First-principles data

Compound & Symmetry & Method & Calculated Eg^dir [eV] & Bandgap calculated with spin–orbit coupling (SOC) [eV] \\
\hline
Ag2BaSSe3Si & P1, No. 1 & HSE06 & 1.64 & 1.38 \\